Simulation summary

- CrCo2Ni2 (C2/m): mBEEF magnetization M 1.4 μB per atom
- Cs2IrClBr5 (I4mm): PBEsol+SOC (remark: doubtful) magnetization M 0.0 μB per atom
- RuCd2 (P4/mmm): rSCAN magnetization M 0.2 μB per atom
- CrCuTe4 (P2/m), +1.5% biaxial strain in the (100) plane: DFT (LDA) magnetization M 0.4 μB per atom
- Ni2PdO4 (Cmmm): hybrid DFT (HSE06) (remark: not the ground state) magnetization M 0.6 μB per atom
- GdCuOSe (P4/nmm), +2.25% uniaxial strain along [100], other dimensions held: DFT-PBEsol magnetization M 1.8 μB per atom
- L12 Mn3Ge, -1% biaxial strain in the (001) plane: optB86b-vdW magnetization M 1.3 μB per atom; vs experiment: unstrained Mn3Ge (D0_22, I4/mmm): saturation moment per atom = 0.23 μB (298 K, composition Mn3.4Ge)
- TiTa2Mn3 (P4/mmm): DFT-PBEsol magnetization M 0.1 μB per atom